Simulation summary

At the r²SCAN level, GdScTeO6 in P321 (remark: the magnetic order is undecided) shows a magnetization M of 0.78 μB/atom. According to r2SCAN+rVV10, PaOBr3 (protactinium(V) oxybromide) in C2/m has a magnetization M of 0.00 μB/atom. According to r²SCAN, Pd16B3 in C2/c has a magnetization M of 0.00 μB/atom. According to HSEsol, zinc aluminum selenide (Zn2Al2Se5) in C2 has a magnetization M of 0.00 μB/atom. According to r²SCAN, rubidium cerium tin selenide (RbCeSnSe4) in P4/nbm (remark: the magnetic order is undecided) has a magnetization M of 0.14 μB/atom. According to r²SCAN, Ba4Ti2Nb10O17F2 in I4/mmm has a magnetization M of 0.00 μB/atom. According to r2SCAN+rVV10, K2MgSiS4 in I-42m has a magnetization M of 0.00 μB/atom. At the r²SCAN level, orthorhombic perovskite lanthanum vanadium trioxide shows a magnetization M of 0.00 μB/atom. At the GGA-PBEsol level, Ti9CuC6Sb2 in C2/m shows a magnetization M of 0.00 μB/atom. According to PBE0, lithium gold oxide (Li5AuO4) in C2/m has a magnetization M of 0.00 μB/atom. According to r2SCAN+rVV10, Er10ZrCoNi7Bi11 in P1 (remark: 4f moments left out) has a magnetization M of 0.00 μB/atom. At the r2SCAN+rVV10 level, BiAsS3 in P21/c shows a magnetization M of 0.00 μB/atom. At the r²SCAN level, barium palladium oxide (Ba9Pd6O2) in P-62m shows a magnetization M of 0.00 μB/atom. According to r2SCAN+rVV10, RuTeS in P21/c has a magnetization M of 0.00 μB/atom. At the r2SCAN+U level, ordered SrHf0.5Ti0.5O3 in P21/c shows a magnetization M of 0.00 μB/atom. At the r²SCAN level, pyrochlore thallium iridate shows a magnetization M of 0.18 μB/atom.